Computed values

| Compound | Space group | System | Theory | Remark | Result |
|---|---|---|---|---|---|
| alpha-alumina | - | defect pair of a C dopant on an Al site and an Al vacancy defect (CAl–VAl), charge 0, spin 1, about C1 symmetry, nucleus: C with 3 O at 1.28 to 1.29 Å, part of the defect, 6.52 Å from the atom with the most spin | r²SCAN on HSE06 geometries | the ground state is unsure; in a test radical the isotropic part was over 25% off the all-electron value | isotropic HFCC for ¹³C -0.02 MHz; b(¹³C) (where A∥ = a + 2b) 0.31 MHz |
| 4H-silicon carbide | - | B in an interstitial position (B_i), 4H polytype, charge 0, spin 1/2, about Cs symmetry, nucleus: C with 4 Si at 1.86 to 1.89 Å, 2.81 Å from the atom with the most spin, mean of 2 alike | PBEsol on HSE06 geometries | this charge is never the stable one | isotropic HFCC for ¹³C 15.1 MHz; b(¹³C) (where A∥ = a + 2b) 1.41 MHz; local spin population from Voronoi analysis 0.017 electrons |
| diamond (carbon) | - | N in an interstitial position (N_i), charge 0, spin 1/2, about C2v symmetry, nucleus: C with 1 N at 1.38 Å and 3 C at 1.49 to 1.60 Å, 2.17 Å from the atom with the most spin, mean of 2 alike | PBEsol on HSE06 geometries | - | isotropic HFCC for ¹³C 59.8 MHz; b(¹³C) (where A∥ = a + 2b) 5.00 MHz; local spin population from Voronoi analysis 0.036 electrons |
| HfO2 (hafnium oxide) | Pca21, orthorhombic | defect pair of a C dopant on an O site and an O vacancy defect (CO–VO), charge -1, spin 1/2, on the O site with 3 Hf at a mean 2.10 Å and the O site with 4 Hf at a mean 2.18 Å, about C1 symmetry, nucleus: C with 4 Hf at 2.08 to 2.17 Å, part of the defect, 4.42 Å from the atom with the most spin | PBEsol on HSE06 geometries | this charge is never the stable one; the electron may be partly the host's own | isotropic HFCC for ¹³C 9.68 MHz; b(¹³C) (where A∥ = a + 2b) 4.94 MHz; local spin population from Voronoi analysis 0.067 electrons |
| c-silicon | - | defect pair of Pt on a lattice site and C in an interstitial position (Pt_Si–C_i), charge -1, spin 1/2, about Cs symmetry, nucleus: C with 3 Si at 1.81 to 1.87 Å, part of the defect and with the most spin | PBEsol on HSE06 geometries | another electronic state than HSE06's | isotropic HFCC for ¹³C 1.30 MHz; b(¹³C) (where A∥ = a + 2b) 0.08 MHz; local spin population from Voronoi analysis 0.030 electrons |